* tetragonal FeIn₂S₄ (I4̄, no. 82): vdW-DF2 mean density of states in a window of roughly ±0.2 eV centred on E_F 0.497 states/eV per atom, spin polarization near the Fermi level -100 %, largest local magnetic moment (spin contribution) 3.234 μB
* tetragonal IrCu₃Al₄ (P4/mmm, no. 123): MACE-MPA-0 (machine-learned potential) second-order elastic constant C44 83.25 GPa, isotropic Poisson ratio (VRH) 0.372
* tetragonal Ti₃Ni₄ (I4/mmm, no. 139): GAM computed bandgap energy 0.00 eV
* Sr2CoH5 (I4mm): mTASK computed minimum direct energy gap 1.057 eV
* cubic Ir₂CdGa (Fm3̄m, no. 225): DFT (LDA) second-order elastic constant C44 68.44 GPa, isotropic Poisson ratio (VRH) 0.377, longitudinal sound speed in the polycrystalline material 4.488 km/s, S-wave velocity of the polycrystalline material 1.996 km/s, Debye temperature derived from elastic moduli 273.5 K
* monoclinic ScVTa₂O₈ (P2, no. 3), +3% equibiaxial strain in (001): HSEsol magnetic moment 0.17 Bohr magnetons per atom
* cubic MnZn₃Pt₁₂ (Im3̄m, no. 229): DFT (r2SCAN) enthalpy of formation -0.41 eV atom⁻¹
* orthorhombic Ga₂TiO₅ (Cmcm, no. 63): vdW-DF3-opt2 harmonic mean of the directional hole effective masses 1.295 m₀